Calculated properties

Zn at the Σ27 (115)[1-10] symmetric tilt grain boundary of fcc Cu, areal solute density 1.0 atoms/nm² by DFT (PBEsol) (remark: the same calculation in r2SCAN missed its lab check; may depend on the cell's size) → min. E_seg, E(most stable segregation site) − E(most stable site in bulk Cu) -0.11 eV